Calculated properties

compound, case, theory, remark, quadrupole coupling C_Q of ¹¹⁵In [MHz]
reduced-density amorphous InGaZnO4 (ρ = 5.53 g cm⁻³), "In atom (bonded to 6 O at 2.04 to 2.61 Å), pristine, quenched model 7", LAK on r2SCAN geometries, "such values missed their lab check, which had only other elements; a learned potential made the glass", 181